First-principles data

GeTe in R3m, no. 160, polar rhombohedral phase, tension in the [10-11] direction, other stresses zero / r²SCAN / smallest germanium–tellurium separation at maximum stress between atoms that were neighbours at zero strain 2.77 Å / length of the longest original Ge–Te bond at the stress maximum 3.71 Å